At the r2SCAN + T-matrix and Boltzmann transport level, Ir on Ge's site in diamond-cubic Ge (Fd-3m) (neutral, 1 unpaired electron) (remark: this method missed its lab check; leaves out scattering by the defect's spin or reorientation) shows a lattice thermal conductivity at 300 K (1e17 defects/cm³) of 60.2 W/(m K), a lattice thermal conductivity at 300 K (1e18 defects/cm³) of 58.6 W/(m K), a lattice thermal conductivity at 300 K (1e19 defects/cm³) of 50.0 W/(m K), a lattice thermal conductivity at 300 K (1e20 defects/cm³) of 29.5 W/(m K) and a lattice thermal conductivity at 300 K (1e21 defects/cm³) of 10.8 W/(m K).
At the PBEsol on HSE06 geometries level, a substitutional chromium impurity at the zirconium site in monoclinic zirconia (charge +1, spin 1/2, about C1 symmetry, nucleus: O with 1 Cr at 2.03 Å and 3 Zr at 2.18 to 2.55 Å, 2.03 Å from the atom with the most spin) shows an isotropic ¹⁷O hyperfine coupling a of 1.88 MHz, an axial ¹⁷O hyperfine coupling b (A∥ = a + 2b) of -5.46 MHz, a quadrupole coupling eQVzz/h of ¹⁷O of -3.15 MHz and a net spin on the atom (in its Voronoi cell) of 0.010 electrons.
According to rev-vdW-DF2, the decomposition of surface-bound HCOOH to surface-bound COOH and H on Mo(110) with 1.8 coadsorbed CH$_2$CHCHCH$_2$ per nm² (lateral cell area: 1.12 nm²) (remark: this method missed its lab check on clean surfaces' barriers; the layer has a lower arrangement that the search missed; the barrier may be too high, as the path starts above the reactants' lowest state) has an activation barrier from the adsorbed reactant of 0.33 eV, a reverse activation barrier from the separately adsorbed products of 1.00 eV and an energy of the transition state less that on the clean surface, both relative to the gas of -0.03 eV.
At the harmonic transition-state theory on RPBE//rev-vdW-DF2 level, the elementary step Ru(CH$_3$CH(CH$_2$)CH$_3$)Cl(CO)$_3$* → RuCl(CO)$_3$* + CH$_3$CH(CH$_2$)CH$_3$* over Al–Ru-terminated RuAl(110) (remark: only an estimate, as no saddle converged) shows a log10 of the backward rate constant in s⁻¹ (300 °C, per site at unit coverages) of -4.6.
At the PBEsol level, Ga$_2$Se$_2$Te quintuple layer of α-In$_2$Se$_3$ type (Se-Ga-Te-Ga-Se from the top) (in a form with both metals fourfold, on the polar form's lattice) (remark: not checked against measurements; rough, as the gap is nearly or fully closed; the gap closes away from the polar form, so it's sensitive to the k-mesh; the polar form is unstable) shows an energy relative to the polar form of -53.33 meV per 5-atom cell.
According to RPBE//r2SCAN+rVV10, the reaction O-InMe(dmp)* + NH3 → O-In(NH2)(dmp)* + CH4 (co-reactant's ligand exchange; following O-H* + InMe2(dmp) → O-InMe(dmp)* + CH4; the grafted In is bonded to one O of the surface; dmp = 3-dimethylaminopropyl) on α-cristobalite SiO$_2$(101) surface with 4.9 single silanol groups/nm² (lateral cell size 1.63 nm²) (remark: not checked against measurements) has an adsorption energy before reaction (negative if bound) of -0.32 eV and a reaction energy (from the separated reactants to the separated products, at the best site found) of -0.71 eV.
According to r2SCAN, layered hexagonal (held flat) AlN with O on 6.25% of the anion sites and compensating vacancies on 2.08% of the cation sites (clamped to the wurtzite phase's (0001) plane at +1% biaxial strain, Al47N45O3 cell) (remark: not checked against measurements) has a lattice constant a of 3.139 Å and a lattice constant c of 4.339 Å.
At the DD-PBE0 on HSE06 geometries level, C on O's site next to Sn on In's site in bixbyite In2O3 (Ia-3) (charge 0, spin 1/2, on the In site with 6 O at a mean 2.18 Å, about C1 symmetry, nucleus: In with 1 C at 2.15 Å and 5 O at 2.19 to 2.29 Å, 2.15 Å from the atom with the most spin) (remark: the isotropic part lacks core polarization) shows an isotropic ¹¹⁵In hyperfine coupling a of -151 MHz and an axial ¹¹⁵In hyperfine coupling b (A∥ = a + 2b) of 6.47 MHz.
At the r2SCAN with semicore states level, a Zn atom (bonded to 4 O at 1.93 to 2.09 Å) in a-InGaZnO (In:Ga:Zn = 3:1:1) (quenched structure 8, no defects) (remark: such values missed their lab check; a learned potential made the glass) shows a quadrupole coupling C_Q of ⁶⁷Zn of 31.8 MHz.
According to r2SCAN, the 13 O atoms (those within 4 Å of the defect) at an O vacancy (charge +2; the missing O was bonded to 2 Ga and 1 Zn; nearest metals Ga at 2.0 Å, Ga at 2.1 Å, Zn at 2.1 Å, Ga at 2.2 Å and Ga at 3.2 Å) in amorphous Ga-Zn oxide (Ga:Zn = 1:1) (remark: not checked against measurements; a learned potential made the glass; includes a lasting rearrangement of the glass; without the cell's charged background, about 0.2 eV higher per unit of positive charge) has a mean initial-state O 1s binding-energy shift (relative to the same atoms without the defect) of 0.08 eV.
According to binary-encounter-Bethe (BEB) theory on G0W0 levels//ωB97X-D3(BJ), gaseous PClBr2 (name: dibromochlorophosphine) (remark: not checked against measurements) has an electron-impact ionization rate coefficient (Maxwellian electrons, kT = 2 eV) of 4.4e-16 m³/s, an electron-impact ionization rate coefficient (Maxwellian electrons, kT = 3 eV) of 3.7e-15 m³/s, an electron-impact ionization rate coefficient (Maxwellian electrons, kT = 5 eV) of 2.4e-14 m³/s and an electron-impact ionization rate coefficient (Maxwellian electrons, kT = 10 eV) of 1.2e-13 m³/s.
At the DD-PBE0 on HSE06 geometries level, a pair made of a substitutional tantalum impurity at the hafnium site and a substitutional zirconium impurity at the hafnium site in orthorhombic HfO$_2$ (hafnium oxide) (Pca2$_1$, #29) (charge -1, spin 1, about C1 symmetry, nucleus: Zr with 7 O at 2.06 to 2.32 Å, part of the defect, 3.34 Å from the atom with the most spin) (remark: hardly checked against measurements for such a metal; the electron may be partly the host's own; the isotropic part lacks core polarization) shows an axial ⁹¹Zr hyperfine coupling b (A∥ = a + 2b) of -0.69 MHz.
According to HSE06, a pair made of a substitutional calcium impurity at the aluminum site and a hydrogen interstitial in wurtzite aluminum nitride (P6$_3$mc, #186) (charge +1, spin 1/2, about C1 symmetry, nucleus: H with 1 N at 1.03 Å, part of the defect, 4.69 Å from the atom with the most spin) has an isotropic ¹H hyperfine coupling a of 0.68 MHz, an axial ¹H hyperfine coupling b (A∥ = a + 2b) of 0.92 MHz and a net spin on the atom (in its Voronoi cell) of 0.000 electrons.
At the r2SCAN level, an O atom (bonded to 2 In and 1 Ga; 3.24 Å from the defect) (the lower in shift of 2 such) at an O vacancy (charge +2; the missing O was bonded to 1 In and 2 Ga; nearest metals In at 2.4 Å, Ga at 2.9 Å, In at 3.3 Å, Ga at 3.4 Å and Ga at 3.5 Å) in amorphous In-Ga-O with In:Ga = 1:1 (remark: not checked against measurements; a learned potential made the glass; includes a lasting rearrangement of the glass; without the cell's charged background, about 0.2 eV higher per unit of positive charge; with the core hole its sign may differ) shows an initial-state O 1s binding-energy shift (relative to its element's mean in the defect-free film) of 0.10 eV and an initial-state O 1s binding-energy shift (relative to the same atom without the defect) of 0.23 eV.
According to PBEsol + non-self-consistent spin-orbit coupling on rescaled r2SCAN geometries, a freestanding 1.08 nm thick membrane with (0001) surface orientation, made of hexagonal Os (osmium) (P6$_3$/mmc, #194) (5 atomic layers thick, top surface covered by an ordered hydrogen overlayer at 7.7 atoms nm⁻², T = 300 K, current ∥ [11-20]) (remark: not checked against measurements) has a ballistic conductance per width (Fermi level shifted by -0.2 eV) of 15.6 G₀/nm, a ballistic conductance per width (Fermi level shifted by -0.1 eV) of 16.3 G₀/nm, a ballistic conductance per width (Fermi level shifted by +0.1 eV) of 17.5 G₀/nm and a ballistic conductance per width (Fermi level shifted by +0.2 eV) of 17.7 G₀/nm.
According to r2SCAN+rVV10 on rev-vdW-DF2 geometries, an ordered monolayer of the phosphonic acid C7H9O3P (R-PO(OH)2 → RPO3H* + H*, R = benzyl, H* on a surface anion) on bare α-Al2O3(0001) (remark: not checked against measurements; a small difference, which magnifies errors; at one density or more, protons moved, so the layer isn't quite the equation's product; at one density or more, includes a rearrangement of the surface) has a reaction energy per added molecule (on going from 2.56 to 3.41 per nm², negative if favourable) of -2.0 eV.
At the r2SCAN with semicore states level, an O atom (bonded to 3 Ga at 1.81 to 2.04 Å) in amorphous Ga-Zn oxide (Ga:Zn = 5:1) (defect-free, quenched sample 8) (remark: such values missed their lab check; a learned potential made the glass) shows a quadrupole coupling C_Q of ¹⁷O of 5.49 MHz.
According to r2SCAN+rVV10, wurtzite GaN with Be on 16.7% of the cation sites and Ge on 16.7% of the cation sites (stress-free, one quasi-random Ga32Be8Ge8N48 cell) (remark: not checked against measurements) has an electromechanical coupling kt² of 0.9 %.
According to PBEsol, a 4-atom Nb cluster on bare WC(0001), ending in W (unreacted with the surface) (remark: the same calculation in r2SCAN+rVV10 missed its lab check) has an energy of the heaped or upright form less the flat-lying form of 0.86 eV.
According to r2SCAN molecular dynamics, one impact of a neutral 50 eV Ar atom on bare (100) face of Si$_{0.5}$Ge$_{0.5}$ reconstructed into a p(2×2) pattern of tilted dimers (incident at 55° from the normal, on a line that passes 1.65 Å from Ge at the top and 1.99 Å from Ge 1.5 Å below the top, slab at 0 K, at the moment of the greatest force on the projectile) (remark: one trajectory, not a mean) has a force on the projectile of 26.6 eV/Å, a distance from the projectile to the nearest Si atom of 1.63 Å, a depth of the projectile (below the host's highest atom, negative above it) of -0.51 Å and a kinetic energy of the projectile of 35.87 eV.
According to r2SCAN+rVV10//rev-vdW-DF2, the reaction Co(tmeda)Cl2* → Co(CH3N(CH2)CH2CH2N(CH3)CH3)Cl2* + H* on Co/Si-terminated CoSi(100) precovered with 2.6 N(CH3)2 per nm² (1.56 nm² cell, tmeda: tetramethylethylenediamine) (remark: the same calculation in rev-vdW-DF2 missed its lab check on clean surfaces' barriers; the barrier may be far too high, as the path may not begin at the reactant's lowest pose; the clean surface was searched harder than the layer; the slab's lower magnetic state isn't used; it binds differently on the clean surface) has an energy of the transition state less that on the clean surface, both relative to the gas of 1.66 eV.
According to r2SCAN ΔSCF, a pair made of a substitutional gallium impurity at the silicon site and a substitutional oxygen impurity at the carbon site in 4H-silicon carbide (4H polytype, charge +1, on the Si site with 4 C at 1.89 to 1.90 Å and the C site with 4 Si at 1.88 to 1.90 Å, atom: Ga with 3 C at 1.94 Å and 1 O at 2.30 Å, part of the defect) (remark: such values missed their lab check, which had only other elements) has a core-level Ga 2p binding-energy shift (relative to Ga on Si's site at charge -1) of 1.73 eV, an initial-state part of the Ga 2p shift (relative to Ga on Si's site at charge -1) of 1.62 eV and a final-state (screening) part of the Ga 2p shift (relative to Ga on Si's site at charge -1) of 0.11 eV.
At the r2SCAN on HSE06 geometries level, vanadium (V, which isn't a vacancy) on Ga's site in zinc-blende GaAs (F-43m) (charge -1, spin 3/2, about C3v symmetry, nucleus: As with 4 Ga at 2.44 to 2.45 Å, 6.31 Å from the atom with the most spin, mean of 3 alike) (remark: the isotropic part lacks core polarization; in a test radical the isotropic part was over 25% off the all-electron value) shows an isotropic ⁷⁵As hyperfine coupling a of 23.6 MHz and an axial ⁷⁵As hyperfine coupling b (A∥ = a + 2b) of 1.06 MHz.
According to harmonic transition-state theory on RPBE//rev-vdW-DF2, the elementary step SiCl$_3$N(CH$_3$)$_2$* → SiCl$_2$N(CH$_3$)$_2$* + Cl* at the Si/Ti-terminated (0001) surface of Ti$_5$Si$_3$ (remark: the program warned about an electronic state; the saddle is mainly another motion than the bond's breaking; the reactant is unbound in this method, so this means little) has a log10 of the forward rate constant in s⁻¹ (200 °C) of 13.0, a log10 of the forward rate constant in s⁻¹ (300 °C) of 13.1 and a log10 of the forward rate constant in s⁻¹ (400 °C) of 13.1.